Computed values

With MACE-MPA-0+D3(BJ) (machine-learned potential), we obtain for a sheet of In2TeSe [R3m] (1 layer) an energy of cleavage of 0.31 J/m^2. Calculations on Sb substituting for Si in SiC [I-4m2] (under +0.5% of biaxial strain in the (001) plane, 1 in 16) with DFT-LDA (remark: doubtful: it includes the strain energy of another functional's geometry) yield a substitutional energy of 4.22 eV. With DFT (PBE), we obtain for the (001) surface of MoFeP [Pnma] (13.3 Å film) (remark: doubtful) a work function of 4.28 eV. With DFT (PBE), we obtain for the (100) surface of Ni3Fe [I4/mmm] (7.1 Å film) a net spin moment of 1.22 Bohr magnetons per atom. With DFT (PBE), we obtain for a neutral Al vacancy in GaAlSb2 [C2/m] (32-atom cell, from the pure elements) (remark: doubtful) an E<sub>f</sub> of 0.43 eV. Calculations on Cr3Si-type Nb<sub>3</sub>Al with PW91 yield a V/N of 17.5 A^3/atom. With DFT (PBE), we obtain for a thin film exposing the (001) face of Mo (~8 Å thick, outermost Mo replaced by Nb) a near-Fermi-level density of states (DOS, window half-width ≈ 0.2 eV) of 1.115 states/eV per atom. With MACE-MPA-0 (machine-learned potential), we obtain for W substituting for Zr in B33 ZrNi [Cmcm] (1 in 12) a substitutional energy of 1.62 eV. With DFT (PBEsol), we obtain for a (110)-oriented B2 RuSi surface (slab thickness = 10.4 Å) a work function of 5.00 eV. Calculations on a 2D form of Bi<sub>2</sub>SSe<sub>2</sub> [R-3m] (layer number N = 1) with PBE+D3(BJ) yield an energy of cleavage of 0.39 J/m^2. Calculations on a neutral vacancy on the copper sublattice (V<sub>Cu</sub>) in Ag-Cu-Ni-Al compound AgCuNiAl [F-43m] (32-atom supercell, referenced to the pure elements) with PET-MAD-S 1.6 (machine-learned potential) yield an E<sub>f</sub> of 0.64 eV. Calculations on a neutral vacancy on the indium sublattice (V<sub>In</sub>) in InPS<sub>4</sub> [I-4] (periodic cell with 30 atoms) with DFT (PBE) yield a mean radial displacement of the defect's first coordination shell (positive outward) of 0.357 Å and a largest displacement magnitude among host-lattice atoms of 1.084 Å. With DFT (PBE), we obtain for nitrogen-site boron (B<sub>N</sub>) (next to 6 W) in ordered W<sub>0.75</sub>Mo<sub>0.25</sub>N [Cm] (1 of 12 replaced) a near-Fermi-level density of states (DOS, window half-width ≈ 0.4 eV) of 0.491 states/eV per atom. Calculations on MnS<sub>2</sub> (manganese sulfide) [Pnma] with DFT (PBEsol) (remark: not the ground state) yield a near-Fermi-level density of states (DOS, window half-width ≈ 0.4 eV) of 0.614 states/eV per atom, a spin polarization around the Fermi energy of -24.63 % and a maximum spin magnetic moment on a single atom of 2.482 Bohr magnetons. When MnS2 (pyrite, Pa-3) is measured, the ordered moment is 5 μB (for Mn). Calculations on a (100)-oriented surface of LaCo<sub>2</sub>B<sub>2</sub> (lanthanum cobalt boride) [I4/mmm] (slab thickness = 7.1 Å) with MACE-MPA-0 (machine-learned potential) yield an E<sub>surf</sub> of 1.89 J/m^2. With EAM (force field), we obtain for the Ta-W-Mo compound Ta<sub>2</sub>WMo<sub>2</sub> [Cm] a V/N of 16.5 A^3/atom. Calculations on a (11-20)-oriented In<sub>2</sub>AlSbAs<sub>2</sub> surface [P3m1] (slab thickness = 8.7 Å) with HSE06 hybrid DFT yield a calculated E<sub>g</sub> of 1.59 eV. With MACE-MPA-0 (machine-learned potential), we obtain for the (11-20) surface of Ti2CN [R-3m] (4.5 Å film) an E<sub>surf</sub> of 3.41 J/m^2. Calculations on Cr<sub>3</sub>Se<sub>4</sub> (chromium selenide) [C2/m] with DFT (PBEsol) yield a V/N of 18.6 A^3/atom. Calculations on a (110)-oriented surface of Ni-Au-Sn compound Ni<sub>2</sub>AuSn [Fm-3m] (slab thickness = 4.3 Å) with DFT (PBEsol) yield a mean distance to the closest neighbouring atom of 2.579 Å, a vertical distance between the film's topmost and bottommost nuclei of 2.595 Å and a min. internuclear distance of 2.573 Å. With DFT (PBE), we obtain for a 2D form of ordered Sn<sub>0.5</sub>Ge<sub>0.5</sub>Se [Pmc2<sub>1</sub>] (layer number N = 1) (remark: doubtful) a VBM depth below vacuum of 4.81 eV. With DFT (PBEsol), we obtain for neutral antisite silicon on the aluminum sublattice (Si<sub>Al</sub>) in LaAlSi (lanthanum aluminum silicide) [I4<sub>1</sub>md] (30-atom supercell, referenced to the pure elements) an E<sub>f</sub> of 0.11 eV. With r2SCAN+D3(BJ), we obtain for the (10-10) surface of Zn3Si2GeN6 [P31m] (14.0 Å film) a VBM depth below vacuum of 5.11 eV. Calculations on SnBiSbTe<sub>4</sub> [P2<sub>1</sub>/m] with HSE06@PBE (remark: doubtful: the step to a band edge, which was taken from another method's bands, may not hold here) yield a calculated E<sub>g</sub> of 0.52 eV.